At the r²SCAN level, an O atom (bonded to 1 In, 1 Ga and 1 Zn; 3.28 Å from the defect) at an O vacancy holding one H (charge -1; as H on metal; the missing O was bonded to 1 In, 1 Ga and 1 Zn; nearest metals Zn at 1.5 Å, Ga at 1.9 Å, In at 2.2 Å, Zn at 2.7 Å and In at 3.1 Å) in amorphous InGaZnO4 of low density (5.24 g/cm³) (remark: not checked against measurements; a learned potential made the glass; metals trap two of the electrons, and in HSE06 such forms are almost never as stable as charge +1; without the cell's charged background, about 0.2 eV higher per unit of positive charge; with the core hole its sign may differ) shows an initial-state O 1s binding energy relative to the average for oxygen in the defect-free film of 0.32 eV and an O 1s BE shift (initial state only, same atom, defective minus pristine) of -0.07 eV.